1. NbC in Fm-3m, interstitial hydrogen diffusion, at the highest-energy saddle point for 3D diffusion, H coordinated by 4 C and 3 Nb: r2SCAN meta-GGA minimum H-C distance 1.76 angstrom, minimum H-Nb distance 1.88 angstrom, separation of the hydrogen atom from the closest ideal H-neighboring carbon lattice site 1.63 angstrom, jump length λ of the hydrogen atom 0.88 angstrom